DFT results

Calculations on Cu4ZnCdGe2Te8 [C2] with PET-MAD-S 1.6 (machine-learned potential) yield an atomic volume of 28.0 A^3/atom.
With PET-OMat-S (machine-learned potential), we obtain for Rh5CoAl4 [P4/mmm] a VRH shear modulus G of 94.66 GPa, an E_Hill of 244.4 GPa, an elastic tensor component C11 of 296.7 GPa, an elastic tensor component C12 of 133.1 GPa, an elastic tensor component C13 of 154.3 GPa and an elastic tensor component C33 of 278.8 GPa.
Calculations on a (11-20) slab of Mg4Pt2GaGe (ca. 11 Å thick, in the ordered crystal's own setting, outermost Mg sites occupied by Cd) with DFT-HSE06 yield a calculated band gap of 0.00 eV.
Calculations on LaH2I [R-3m] with DFT (LDA) (remark: doubtful: it includes the strain energy of another functional's geometry) yield a heat of formation of -1.18 eV per atom.
With DFT-HSE06, we obtain for a neutral La vacancy (site 2 of 2) in La5GaTe8 [I-4] (28-atom cell) a calculated energy separation between the highest filled and lowest empty states of 0.000 eV.
With DFT-r2SCAN, we obtain for a neutral H_i center in MoIr2Co [I4/mmm] (simulation box of 32 atoms) a largest atomic shift in the host crystal of 0.086 angstrom.
With DFT-r2SCAN, we obtain for a Cd_Bi center in bismuth oxyselenide [I4/mmm] (1 in every 10 substituted) a substitutional energy of 0.65 eV.
Calculations on TlCl2Br [Cm] with HISS+SOC yield a calculated band gap of 3.31 eV.
Calculations on the (10-10) surface of UPtAl [P-62m] (17.8 Å thick) with DFT-PBEsol yield an E_vac − EF of 3.12 eV.
Calculations on the (101) surface of yttrium lithium fluoride [I41/a] (9.3 Å thick) with HISS (remark: doubtful: the cell's symmetry or starting geometry may have kept it from a lower structure) yield a CBM depth below vacuum of 1.01 eV.
Calculations on the (100) surface of Nb2VSi2 [P4/mbm] (13.0 Å thick) with HISS yield a calculated band gap of 0.00 eV.
Calculations on a neutral V_N center (site 2 of 7) in Y2Sc4InN7 [Imm2] (28-atom supercell, elemental reference states) with r2SCAN+SOC (remark: doubtful: it includes the strain energy of another functional's geometry) yield a ΔEf of 2.72 eV.
With rVV10, we obtain for a two-dimensional structure of Cu2SnBr6 [R-3] (thickness of 3 layers) a calculated band gap of 0.00 eV.
Calculations on Y2ScInO [P4/mmm] with DFT-PBEsol yield a density of states within about 0.4 eV of the Fermi energy of 0.644 states/eV per atom.
With DFT-PBEsol, we obtain for a neutral V_Co center in NbIrCo4 [F-43m] (simulation box of 24 atoms) a density of states within about 0.4 eV of the Fermi energy of 1.273 states/eV per atom, a spin polarization P close to the Fermi level of -47.09 %, a net μ_spin per cell of 20.99 μ_B and a maximum spin magnetic moment on a single atom of 1.461 μ_B.
With HISS, we obtain for BaYIn2 [P4/mmm] a density of states within about 0.4 eV of the Fermi energy of 0.512 states/eV per atom.
Calculations on Co2TlSe2 [I4/mmm] with DFT-HSE06 yield a net magnetization of 0.94 μB/atom.
With DFT-PBEsol, we obtain for the (10-10) surface of Ta2Fe3Co [P63/mmc] (8.1 Å film) an E_surf of 3.30 J/m2.
Calculations on AgHg2GaSe4 [I-42m] with DFT (LDA) yield a calculated energy separation between the highest filled and lowest empty states of 0.082 eV.
Calculations on a neutral Mo vacancy (site 1 of 3) in TaMo3S7Te [P3m1] (36-atom cell) with r2SCAN+rVV10 yield an average nearest-neighbor outward relaxation at the defect site of 0.017 angstrom and a largest atomic shift in the host crystal of 0.178 angstrom.
Calculations on a (110) slab of YAuCuIn (thickness ≈ 10 Å, Cd substituted for the outermost Au) with DFT-r2SCAN yield an E_vac − EF of 4.12 eV.
With vdW-DF2, we obtain for a neutral V_Nb center (8-fold site) in Ti4Nb3Pd [Pmmm] (32-atom supercell, elemental reference states) (remark: doubtful: it includes the strain energy of another functional's geometry) a ΔEf of 1.01 eV.
With DFT-r2SCAN, we obtain for an Ir_Rh center (next to 12 Rh) in TaRh7 [Fm-3m] (1 in every 28 substituted) a density of states within about 0.4 eV of the Fermi energy of 0.977 states/eV per atom.
Calculations on Ta2WMo2 [Fmm2] with DFT (LDA) (remark: doubtful: it includes the strain energy of another functional's geometry) yield a heat of formation of -0.08 eV per atom.